GW (G₀W₀@r²SCAN) run on P₂S₇ (space group No. 2) finished: calculated widest DOS gap near the Fermi level EF = 3.577 eV, calculated ε(lowest unoccupied) − ε(highest occupied) = 3.577 eV
r2SCAN run on Au₃Ag₂Bi₃ (space group No. 193), neutral Au_Ag, 32-atom cell finished: average outward movement of the atoms coordinating the defect site = -0.019 Å, largest displacement magnitude among host-lattice atoms = 0.044 Å
r2SCAN run on Ta2CoAl3 (space group R-3m) finished: lattice constant a = 5.061 Å, c = 11.79 Å
PBEsol+DMFT run on ErCrO₄ (space group No. 88) finished: largest paramagnetic-state d-shell local moment at long times = 0.939 μB, largest equal-time local magnetic moment of any d shell = 1.792 μB, quasiparticle mass enhancement = 2.414
PET-OMat-S (machine-learned potential) run on YHf₅N₆ (space group No. 12) finished: mean atomic volume = 12 Å³/atom
LDA run on Y₄SiSe₃ (space group No. 139), neutral Va_Si, 32-atom cell, from the pure elements (remark: doubtful: it includes the strain energy of another functional's geometry) finished: defect formation energy = 2.8 eV
PET-OMAD-S+D3(BJ) (machine-learned potential) run on InAl2B2As5 (space group R3m) finished: mean atomic volume = 19 Å³/atom
BEEF-vdW run on Rb2CaZn2Se4 (space group C2/m), (010) surface, 6.2 Å film (remark: doubtful: it includes the strain energy of another functional's geometry) finished: surface energy γ = 0.5 J m-2
HSE06 run on FeCoNi8 (space group P4/m) finished: enthalpy of formation = -0.1 eV/atom
PET-OMat-S (machine-learned potential) run on KNaPdSe₂ (space group No. 36), Ag_Pd, 1 in 6 finished: substitution energy E_sub = 0.9 eV
r²SCAN+SOC run on AcCN₂F (space group No. 11), (010) face, 10.3 Å film finished: valence band maximum below the vacuum level = 4.6 eV
r²SCAN+rVV10 run on Sn₂ZrF₈ (space group No. 12) (remark: doubtful) finished: CBM effective mass = 1.13 m_0
r²SCAN+rVV10 run on PbZnO₂ (space group No. 99), sheet, 1 layer finished: cleavage energy Ecl = 0.3 J m-2
r2SCAN run on BaZn₂Al (space group No. 160), neutral Va_Zn (site 1 of 2), 32-atom cell finished: average outward movement of the atoms coordinating the defect site = -0.023 Å, largest displacement magnitude among host-lattice atoms = 0.190 Å
r2SCAN run on BaZrAs₂O₈ (space group No. 12), Y_Ba, 1 in 4 finished: lattice constant a = 8.566 Å, b-axis lattice constant = 5.631 Å, c = 7.671 Å, avg. dopant–NN distance (6 neighbors) = 2.383 Å, relative variation of the volume per atom = -3.937 %
PET-MAD-S 1.6 (machine-learned potential) run on La₈P₃Se₅ (space group No. 166), neutral P_Se (site 3 of 3), 32-atom cell, from the pure elements finished: defect formation energy = 0.9 eV